crystal  space group  functional  atomic volume [Å³ per atom]
orthorhombic WPd7Pt  #44  PET-OMAD-S (machine-learned potential)  14.6
orthorhombic Fe3Ni3Pd2  #65  PBEsol  11.9